First-principles data

[r²SCAN+rVV10] rhombohedral diantimony tritelluride (R-3m, rhombohedral), point defect Hf(Sb): minimum Hf–Te interatomic distance in charge state +1 = 2.91 Å, off-center displacement of Hf (charge state +1) = 0.19 Å